Simulation summary

When Al6C10Hf3Zr3 (P3m1, trigonal) (pressure: 2.5 GPa) is calculated with PBEsol, the electronic DOS in a window of about ±0.4 eV centered on the Fermi energy is 0.090 states/eV per atom.